According to GGA-PBEsol, thallium indium telluride (Tl3InTe2) in Cm has an average distance between In and its 6 nearest neighbours of 3.184 angstrom and an average distance between Tl and its 6 nearest neighbours of 3.274 angstrom.
According to HSE06+D3, indium(III) chloride (InCl3) in C2/m has an average distance between In and its 6 nearest neighbours of 2.529 angstrom.
According to r²SCAN+D3(BJ), Bi2In2STe5 in P2/m has an average distance between In and its 6 nearest neighbours of 2.977 angstrom.
According to r²SCAN, ordered Sc0.75In0.25N in C2/c has an average distance between In and its 6 nearest neighbours of 2.324 angstrom.
At the HSE level, lithium scandium indium telluride (Li2ScInTe4) in Fdd2 shows an average distance between In and its 6 nearest neighbours of 2.981 angstrom.
At the r²SCAN level, the Ir-Al-In-Sn compound Ir4AlIn2Sn3 in P2/m shows an average distance between In and its 6 nearest neighbours of 2.849 angstrom and an average distance between Al and its 6 nearest neighbours of 2.628 angstrom.
At the GGA-PBEsol level, aluminum indium bismuth selenide (AlInBi4Se8) in P2/m shows an average distance between In and its 6 nearest neighbours of 2.767 angstrom and an average distance between Al and its 6 nearest neighbours of 2.606 angstrom.
According to HSE, scandium indium gallium oxide (ScIn3Ga4O12) in C2/m has an average distance between In and its 6 nearest neighbours of 2.183 angstrom and an average distance between Sc and its 6 nearest neighbours of 2.144 angstrom.